First-principles data

Crystal  Symmetry  Functional  Result
Cu3TeS2  C2/m  DFT-r2SCAN  volume per atom 19.1 A^3/atom
orthorhombic TlSrI₃  Cmcm  r²SCAN+rVV10  ΔE$_{f}$ -1.46 eV per atom